Simulation summary

| compound | space group | case | method | result |
|---|---|---|---|---|
| CaNiAgSi2 | I-4m2 | on the lattice of CaNiCuSi2 | hybrid DFT (HSE06) | frequency of the lowest Γ-point optical mode (negative values denote imaginary frequencies) 125.8 cm^-1 |
| Cd2 S2 Se3 Zn3 | Imm2 | -2.25% uniaxial deformation along [010] | DFT (r2SCAN) | frequency of the lowest Γ-point optical mode (negative values denote imaginary frequencies) 32.44 cm^-1; orientationally averaged electronic relative permittivity εr,∞ 6.142; directionally averaged long-wavelength refractive index 2.478 |
| B1 Ni2 | I4/mcm | +1.2% uniaxial deformation along [001] | DFT (PBEsol) | frequency of the lowest Γ-point optical mode (negative values denote imaginary frequencies) 150.5 cm^-1 |
| ordered ZnS0.25Se0.75 | P3m1 | -1.5% equibiaxial strain in (0001) | DFT (PBEsol) | frequency of the lowest Γ-point optical mode (negative values denote imaginary frequencies) 42.50 cm^-1; orientationally averaged electronic relative permittivity εr,∞ 6.941; directionally averaged long-wavelength refractive index 2.635 |
| B1 PbS | - | +1% equibiaxial strain in (111) | DFT (PBEsol) | frequency of the lowest Γ-point optical mode (negative values denote imaginary frequencies) 60.32 cm^-1 |
| H1 Li1 Se1 | Cc | +1.6% uniaxial deformation along [001] | DFT (r2SCAN) | frequency of the lowest Γ-point optical mode (negative values denote imaginary frequencies) 78.90 cm^-1 |
| Cu4 S3 Se5 Si2 Zn2 | P1 | [001], [100] shear strain component = +4.5% | DFT (r2SCAN) | frequency of the lowest Γ-point optical mode (negative values denote imaginary frequencies) 54.65 cm^-1 |
| purple plague (AuAl2) | Fm-3m | -1.5% biaxial strain in the (111) plane | DFT (r2SCAN) | frequency of the lowest Γ-point optical mode (negative values denote imaginary frequencies) 233.4 cm^-1 |